DFT results

Mn5Nb4Ti [P4/mmm] by r2SCAN => minimum Nb–Mn interatomic distance 2.60 Å, minimum Ti–Mn interatomic distance 2.62 Å
Al3FeHf2 [R-3m] by r2SCAN => C11 262 GPa, C12 63.6 GPa, C13 67.0 GPa, C33 267 GPa, C44 100 GPa, C14 1.5 GPa
CdMgS2 [P-4m2] by GW (G0W0@r2SCAN) => theoretical minimum direct energy gap 3.75 eV, Z_VBM 0.78, quasiparticle renormalization factor Z at the CBM 0.82, theoretical band gap with SOC 3.73 eV, theoretical minimum vertical band gap in the presence of SOC 3.73 eV
La6RuSe5 [C2/m] by r2SCAN+rVV10 => product of resistivity and electron mean free path along the least favourable axis 45.0 ×10⁻¹⁶ Ω m², degree of transport spin polarisation -8 %
Ba8IrPdPt2 [Cmmm] by r2SCAN => C44 10.6 GPa, C55 11.4 GPa, C66 9.0 GPa
IrLa2O6Sr [P2_1/c] by r2SCAN => site-averaged Ir spin moment (incl. induced contributions) 1 Bohr magnetons
AgTe4V2 [I4_1/amd] by r2SCAN+rVV10 => cell volume per atom 26.8 A^3/atom
Co2Sc6Si [Immm] by r2SCAN => cell volume per atom 19.0 A^3/atom